crystal	case	method	remark	core-level C 1s binding-energy shift (relative to C bonded to 3 H and Hf in gaseous HfCp2Me2) [eV]
dried a-SiO₂ slab with a free OH coverage of 1.4 nm⁻² and strained Si exposed at the surface	C atom (bonded to 3 H and Hf, and to Si of the surface) of intact adsorbed HfCp2Me2, adsorption density 0.69 nm⁻²	PBEsol ΔSCF on r²SCAN+rVV10 geometries	not checked against measurements; one small patch, and a learned potential made the glass; the surface is metastable, as it has a lower form; partly dissociated, with a bond stretched by over 18%; at best metastable, as a reacted form is lower	2.48